Ru_4/NH-TiN(111) (full NH layer on the next N sites), lowest in energy among the heaped or upright isomers
functional: r2SCAN+rVV10
remark: an idealized termination
minimum Ru–Ru distance within the cluster: 2.23 Å
min. distance to a surface nitrogen atom: 2.00 Å
qB(cluster): 0.63 e
sum of the Hirshfeld spin moments of the cluster atoms: 3.7 μB
adhesion energy of the cluster to the support, without cluster relaxation energy (positive = attractive): 4.22 eV